Simulation summary

Q: What does r²SCAN give for scheelite-type ZrSiO₄?
A: The EFG Vzz (Zr) is 1.01 ×10²¹ V/m², the asymmetry parameter of the electric field gradient at Zr is 0.00, the Zr quadrupolar coupling constant CQ (absolute value) is 4.30 MHz, the highest ν_NQR(Zr) is 1.29 MHz, the EFG Vzz (Si) is 3.21 ×10²¹ V/m² and the asymmetry parameter of the electric field gradient at Si is 0.00.